compound, case, functional, remark, "solute segregation energy, referenced to a substitutional site in bulk WSi₂ (negative values favour segregation) [eV]"
Sn on the Si site at the (112)[11̄0] symmetric tilt grain boundary in C11b WSi₂, "solute on the Si site 2.8 Å away from the interface plane, boundary area of 0.82 nm² per solute atom", DFT-r2SCAN, not checked against measurements, -0.32